First-principles data

compound & space group & system & theory & remark & result \\
\hline
ferroelectric BaAl$_2$O$_4$ & - & oxygen monovacancy (V$_{O}$), 6c site (0.18, 0.68, 0.74) & r2SCAN with HSE06 band edges & further charges may be stable & unpaired electron number in the q = +2 state 0.00; unpaired electron number in the q = +1 state 1; unpaired electron number in the q = 0 state 0.00 \\
Cd$_3$(AsO$_4$)$_2$ & P2$_1$/c, #14 & carbon atom occupying an oxygen lattice site (C$_{O}$), on the 4e position, fractional coordinates 0.12, 0.56, 0.11 & r2SCAN with HSE06 band edges & further charges may be stable & (2+/1+) CTL below the CBM 1.04 eV; (1+/0) CTL below the CBM 0.46 eV \\
CsK$_4$AuBi$_2$ & P6$_3$/mmc, #194 & - & r2SCAN+rVV10 & - & unsigned quadrupole coupling constant (QCC) of Au 617 MHz; maximum gold nuclear quadrupole resonance (NQR) frequency 308 MHz \\
Cu$_2$ZnGeSe$_2$S$_2$ & Pmn2$_1$, #31 & - & r2SCAN & - & effective mass of the hole polaron 0.58 mₑ \\